{"formula": "defect chalcopyrite CdGa2Te4", "sg": "I-4", "lab value": "a = 6.093, c = 11.81 Å (thiogallate), density = 5.771 g/cm³ (X-ray diffraction)", "xc": "PBE", "unit-cell edge length a [Å]": 6.267, "lattice parameter c [Å]": 12.01, "ρ [g/cm^3]": 5.368, "mean distance to the closest neighbouring atom [Å]": 2.700}
{"formula": "cubic perovskite strontium stannate", "case": "under 5 GPa", "lab value": "SrSnO3 (orthorhombic, Pnma) at ambient pressure: density = 6.56 g/cm³ (powder, X-ray density)", "xc": "r2SCAN", "unit-cell edge length a [Å]": 4.029, "ρ [g/cm^3]": 6.457, "mean distance to the closest neighbouring atom [Å]": 2.181, "distance from strontium to the closest atom in its first coordination shell [Å]": 2.849, "d_max from Sr to its first coordination shell [Å]": 2.849, "volume strain εV [%]": -2.765}